Simulation summary

Calculations on an O atom (bonded to 1 H at 0.96 Å and 2 Hf at 2.00 to 2.33 Å; bonded to the added H; 2.9 Å into the amorphous HfO2 from the SiO2/HfO2 interface nearest the channel's lower face) at interstitial H (charge +1; 2.4 Å into the amorphous HfO2 from the SiO2/HfO2 interface nearest the channel's lower face) in a stack of HfO$_2$/SiO$_2$ bilayer on (110) silicon with HSE06 (remark: one small model of the interface) yield an intrinsic-atomic-orbital (IAO) charge of O (ground state) of -0.75 e.
With HSE06, we obtain for an O atom (bonded to 3 Hf at 2.04 to 2.14 Å; 2.1 Å from the defect's centre; 4.3 Å into the amorphous Hf0.5Zr0.5O2 from the interface) at interstitial H (charge +2; spin moment 1 μB; 5.0 Å into the amorphous Hf0.5Zr0.5O2 from the interface) in a stack of a-Hf$_{0.5}$Zr$_{0.5}$O$_2$ on a-SiO$_2$ (remark: one small model of the interface) an intrinsic-atomic-orbital (IAO) charge of O (ground state) of -0.76 e.
Calculations on an O atom (bonded to 1 Al at 1.78 Å and 2 Ga at 1.85 to 2.02 Å; 1.9 Å from the defect's centre; 0.7 Å into the amorphous Al2O3 from the interface) at an O vacancy (charge +2; 0.8 Å into the β-Ga2O3 from the interface) in a stack of amorphous Al2O3 on β-Ga2O3(-201) with HSE06 (remark: one small model of the interface; the glass has partly ordered; includes a wider rearrangement of the stack) yield an intrinsic-atomic-orbital (IAO) charge of O (ground state) of -0.80 e.
With HSE06, we obtain for an O atom (bonded to 2 Ga at 1.88 to 1.89 Å, 1 Zn at 2.04 Å and 1 In at 2.21 Å; 2.6 Å from the defect's centre; 2.2 Å into the amorphous InGaZnO4 from the interface) at an O vacancy with added F (charge +1; 4.0 Å into the amorphous InGaZnO4 from the interface) in a stack of a-SiO$_2$/a-InGaZnO$_4$ stack (model 2) (remark: one small model of the interface; includes a wider rearrangement of the stack; atoms move off their sites) an intrinsic-atomic-orbital (IAO) charge of O (ground state) of -0.90 e.
With HSE06, we obtain for an O atom (bonded to 1 Al at 1.76 Å and 2 Zr at 2.00 to 2.39 Å; 2.1 Å from the defect's centre; 0.4 Å into the amorphous ZrO2 from the interface) at an O vacancy (charge +1; spin moment 1 μB; 0.5 Å into the amorphous Al2O3 from the interface) in a stack of a-ZrO$_2$ on a-Al$_2$O$_3$ (remark: one small model of the interface) an intrinsic-atomic-orbital (IAO) charge of O (ground state) of -0.82 e.
With HSE06, we obtain for an O atom (bonded to 4 Hf at 2.08 to 2.22 Å; 2.6 Å from the defect's centre; 2.4 Å into the monoclinic HfO2 from the interface) at an O vacancy (charge -2; 3.4 Å into the monoclinic HfO2 from the interface) in a stack of monoclinic HfO$_2$(001) film on an amorphous SiO$_2$ substrate (remark: one small model of the interface) an intrinsic-atomic-orbital (IAO) charge of O (ground state) of -0.74 e.
Calculations on an O atom (bonded to 1 Si at 1.60 Å and 1 Al at 1.74 Å with an angle of 134°; 2.5 Å from the defect's centre; 1.2 Å into the amorphous SiO2 from the interface) at an O vacancy with added H (charge +1; 1.1 Å into the amorphous Al2O3 from the interface) in a stack of amorphous Al2O3 on amorphous SiO2 with HSE06 (remark: one small model of the interface) yield an intrinsic-atomic-orbital (IAO) charge of O (ground state) of -0.95 e.
Calculations on an O atom (bonded to 2 Si at 1.62 to 1.63 Å with an angle of 168°; 2.2 Å from the defect's centre; 3.1 Å into the amorphous SiO2 from the interface) at an O vacancy (charge 0; 1.0 Å into the amorphous SiO2 from the interface) in a stack of SiO$_2$/Si(111) with HSE06 (remark: one small model of the interface) yield an intrinsic-atomic-orbital (IAO) charge of O (ground state) of -0.91 e.